Computed values

With harmonic transition-state theory on r2SCAN+rVV10//rev-vdW-DF2, we obtain for the reaction C2H6* → 2 CH3* on Si-terminated MnP-type RhSi(011) (axes b < a < c) (remark: the same calculation in rev-vdW-DF2 missed its lab check on barriers) a log10(k$_f$/s⁻¹) at 200 °C of -10.0, a log10(k$_f$/s⁻¹) at 300 °C of -6.0, a log10(k$_f$/s⁻¹) at 400 °C of -3.1, a log10 of the backward rate constant in site⁻¹ s⁻¹ at 300 °C and unit coverages of -14.5 and a log10 of the reaction probability per gas-surface collision at 300 °C of -17.5.
With harmonic transition-state theory on r2SCAN+rVV10//rev-vdW-DF2, we obtain for the reaction SiCl4* → SiCl3* + Cl* on Si-terminated PtSi(011) (axes b < a < c) precovered with 15.8 Si per nm² (in-plane cell area 1.58 nm²) (remark: the same calculation in rev-vdW-DF2 missed its lab check on clean surfaces' barriers; the search may have missed a lower arrangement of the layer; may be too fast, as any rise to the separated fragments isn't counted) a log10(k$_f$/s⁻¹) at 200 °C of 4.6, a log10(k$_f$/s⁻¹) at 300 °C of 5.9, a log10(k$_f$/s⁻¹) at 400 °C of 6.8 and a log10 of the reaction probability per gas-surface collision at 300 °C of -6.3.
Calculations on the reaction Mo(PF3)3* → Mo(PF3)2* + PF3* on Mo(110) with harmonic transition-state theory on r2SCAN+rVV10//rev-vdW-DF2 (remark: the same calculation in rev-vdW-DF2 missed its lab check on barriers; the saddle is mainly another motion than the bond's breaking) yield a log10(k$_f$/s⁻¹) at 200 °C of 7.7, a log10(k$_f$/s⁻¹) at 300 °C of 8.6, a log10(k$_f$/s⁻¹) at 400 °C of 9.3 and a log10 of the backward rate constant in site⁻¹ s⁻¹ at 300 °C and unit coverages of -0.8.
With harmonic transition-state theory on RPBE//rev-vdW-DF2, we obtain for the reaction RuCp2* → Ru(cyclo[CCHCHCHCH])(Cp)* + H* on Ru(0001) precovered with 10.1 O per nm² (in-plane cell area 1.59 nm²) (remark: includes a transfer of charge that depends on the cell, and is probably overstated; the barrier may be too low, as DFT didn't follow the whole path; may be too fast, as any rise to the separated fragments isn't counted) a log10(k$_f$/s⁻¹) at 200 °C of 0.4, a log10(k$_f$/s⁻¹) at 300 °C of 2.4 and a log10(k$_f$/s⁻¹) at 400 °C of 3.7.
Calculations on the reaction cyclo[CH2CHCHCHCHCH]* → C6H6* + H* on Al-terminated RuAl(100) with harmonic transition-state theory on RPBE//rev-vdW-DF2 yield a log10(k$_f$/s⁻¹) at 200 °C of 6.1, a log10(k$_f$/s⁻¹) at 300 °C of 7.6, a log10(k$_f$/s⁻¹) at 400 °C of 8.6 and a log10 of the backward rate constant in site⁻¹ s⁻¹ at 300 °C and unit coverages of 5.1.
With harmonic transition-state theory on optB88-vdW//rev-vdW-DF2, we obtain for the elementary step SiHCH$_3$* → CH$_3$* + SiH* over the Si termination of hexagonal MoSi$_2$(10$\bar{1}$1) (remark: the same calculation in rev-vdW-DF2 missed its lab check on barriers) a log10(k$_f$/s⁻¹) at 200 °C of 1.2, a log10(k$_f$/s⁻¹) at 300 °C of 3.2, a log10(k$_f$/s⁻¹) at 400 °C of 4.6 and a log10 of the backward rate constant in site⁻¹ s⁻¹ at 300 °C and unit coverages of 1.5.
With harmonic transition-state theory on RPBE//rev-vdW-DF2, we obtain for the elementary step NbBr$_2$* + * → NbBr* + Br* on NbSi$_2$(10$\bar{1}$2) with Si termination (remark: the surface itself rearranges) a log10(k$_f$/s⁻¹) at 200 °C of 13.0, a log10(k$_f$/s⁻¹) at 300 °C of 13.1 and a log10(k$_f$/s⁻¹) at 400 °C of 13.1.
With harmonic transition-state theory on r2SCAN+rVV10//rev-vdW-DF2, we obtain for the reaction CHCHCCH* → CHCHC* + CH* on Rh(111) (remark: the same calculation in rev-vdW-DF2 missed its lab check on barriers; the slab's lower magnetic state isn't used) a log10(k$_f$/s⁻¹) at 200 °C of 0.3, a log10(k$_f$/s⁻¹) at 300 °C of 2.5, a log10(k$_f$/s⁻¹) at 400 °C of 4.1 and a log10 of the backward rate constant in site⁻¹ s⁻¹ at 300 °C and unit coverages of 0.0.
Calculations on the reaction CH* → C* + H* on Si-terminated HfSi(210) (axes b < c < a) with harmonic transition-state theory on r2SCAN+rVV10//rev-vdW-DF2 (remark: the same calculation in rev-vdW-DF2 missed its lab check on barriers) yield a log10(k$_f$/s⁻¹) at 200 °C of -5.4, a log10(k$_f$/s⁻¹) at 300 °C of -2.1 and a log10(k$_f$/s⁻¹) at 400 °C of 0.1.
With harmonic transition-state theory on r2SCAN+rVV10//rev-vdW-DF2, we obtain for the reaction MoCl5* + Si* → MoCl4* + SiCl* on Si-terminated Mo3Si(110) (remark: the same calculation in rev-vdW-DF2 missed its lab check on barriers; a lower path, on which other bonds change too, may exist) a base-10 logarithm of the per-site forward rate constant in s⁻¹ at 200 °C and unit coverages of 4.5, a base-10 logarithm of the per-site forward rate constant in s⁻¹ at 300 °C and unit coverages of 6.0, a base-10 logarithm of the per-site forward rate constant in s⁻¹ at 400 °C and unit coverages of 7.1 and a log10 of the backward rate constant in site⁻¹ s⁻¹ at 300 °C and unit coverages of 4.5.
Calculations on the reaction AlH(CH3)F* → AlH(CH3)* + F* on Al/Ir-terminated IrAl(110) with harmonic transition-state theory on rev-vdW-DF2 (remark: this method missed its lab check on barriers; a bond is so stretched that an adsorbate may be little more than its pieces; the saddle has no imaginary mode on a rigid slab) yield a log10(k$_f$/s⁻¹) at 200 °C of 1.7, a log10(k$_f$/s⁻¹) at 300 °C of 3.7, a log10(k$_f$/s⁻¹) at 400 °C of 5.1 and a log10 of the backward rate constant in site⁻¹ s⁻¹ at 300 °C and unit coverages of 11.0.
Calculations on H loss from SiH$_2$Cl$_2$* to give SiHCl$_2$* and H* on the Si-terminated (111) facet of C54-type TiSi$_2$ already carrying 8.8 Si adatoms per nm² (in-plane cell area 1.36 nm²) with harmonic transition-state theory on r2SCAN+rVV10//rev-vdW-DF2 (remark: the same calculation in rev-vdW-DF2 missed its lab check on clean surfaces' barriers) yield a log10(k$_f$/s⁻¹) at 200 °C of 3.3, a log10(k$_f$/s⁻¹) at 300 °C of 4.8, a log10(k$_f$/s⁻¹) at 400 °C of 5.9, a log10 of the backward rate constant in site⁻¹ s⁻¹ at 300 °C and unit coverages of -0.7 and a log10 of the reaction probability per gas-surface collision at 300 °C of -8.1.
With harmonic transition-state theory on optB88-vdW//rev-vdW-DF2, we obtain for the reaction SiFN(CH3)2* → SiN(CH3)2* + F* on Ni-terminated δ-Ni2Si(100) (axes b < a < c) (remark: the same calculation in rev-vdW-DF2 missed its lab check on barriers) a log10(k$_f$/s⁻¹) at 200 °C of -0.6, a log10(k$_f$/s⁻¹) at 300 °C of 1.7, a log10(k$_f$/s⁻¹) at 400 °C of 3.4 and a log10 of the backward rate constant in site⁻¹ s⁻¹ at 300 °C and unit coverages of 7.6.
Calculations on the reaction AlH2(Me-amd)* → AlH2* + Me-amd* on Al-terminated θ-CuAl2(001) (Me-amd: N,N'-dimethylacetamidinate) with harmonic transition-state theory on optB88-vdW//rev-vdW-DF2 (remark: the same calculation in rev-vdW-DF2 missed its lab check on barriers; DFT didn't follow the whole path) yield a log10(k$_f$/s⁻¹) at 200 °C of 7.5, a log10(k$_f$/s⁻¹) at 300 °C of 8.8, a log10(k$_f$/s⁻¹) at 400 °C of 9.7, a log10 of the backward rate constant in site⁻¹ s⁻¹ at 300 °C and unit coverages of 8.5 and a log10 of the reaction probability per gas-surface collision at 300 °C of 0.0.
With harmonic transition-state theory on optB88-vdW//rev-vdW-DF2, we obtain for the reaction MoH* → Mo* + H* on Mo/N-terminated β-Mo2N(001) (remark: the same calculation in rev-vdW-DF2 missed its lab check on barriers) a log10(k$_f$/s⁻¹) at 200 °C of 9.8, a log10(k$_f$/s⁻¹) at 300 °C of 10.4, a log10(k$_f$/s⁻¹) at 400 °C of 10.9 and a log10 of the backward rate constant in site⁻¹ s⁻¹ at 300 °C and unit coverages of 11.6.
Calculations on the dissociation of adsorbed Ti(NH$_3$)Cl$_3$ into adsorbed Ti(NH$_3$)Cl$_2$ and Cl on the N/Ti-terminated TiN(100) surface with harmonic transition-state theory on rev-vdW-DF2 (remark: this method missed its lab check on barriers) yield a log10(k$_f$/s⁻¹) at 200 °C of 3.0, a log10(k$_f$/s⁻¹) at 300 °C of 4.9 and a log10(k$_f$/s⁻¹) at 400 °C of 6.2.